DFT results

CoRu7 (space group Amm2) was studied in PET-OMat-S (machine-learned potential) (remark: without LO-TO splitting), where its highest-frequency Γ mode without LO–TO splitting equals 260 1/cm. Pb3SnO4 (space group I4mm) (under biaxial strain of +1.2% in the (001) plane) was studied in rev-vdW-DF2, where its strain-induced change in total energy equals 1.909 meV per atom, its mean in-plane stress σ∥ (positive = tensile) equals 1.359 GPa and its hole effective mass (harmonic mean over directions) equals 2.714 m_0. Sb2S3 (space group R-3m) (-1.5% biaxial strain in the (0001) plane) was studied in PBE+D3 (remark: doubtful: it includes the strain energy of another functional's geometry), where its strain-induced change in total energy equals 9.006 meV per atom. GaS (gallium(II) sulfide) (space group P63mc) (keeping the GaSe lattice) was studied in HSE06@PBE, where its calculated energy band gap equals 1.62 eV. In the lab, unstrained GaS (hexagonal, P63/mmc) shows a band gap of 2.59 eV (indirect). FePb2H6 (space group Fm-3m) was studied in MACE-MPA-0 (machine-learned potential), where its shear modulus (VRH average) equals 6.41 GPa, its E_Hill equals 18.57 GPa, its elastic modulus C11 equals 85.90 GPa, its elastic modulus C12 equals 45.16 GPa, its elastic modulus C44 equals 2.17 GPa and its VRH Poisson's ratio equals 0.447. WMgEu2O6 (space group Fm-3m) was studied in PBE+U, where its largest atomic spin magnetic moment equals 6.730 Bohr magnetons. Al2Nb5C3 (space group R-3m) (under biaxial strain of +0.75% in the (0001) plane) was studied in DFT-PBEsol, where its mean density of states in a window of roughly ±0.2 eV centred on EF equals 0.320 states/eV per atom and its mean in-plane stress σ∥ (positive = tensile) equals 2.824 GPa. Within HSE06@PBE, Sn3HfO8 (space group R-3m) is found to have a calculated lowest direct bandgap of 3.542 eV.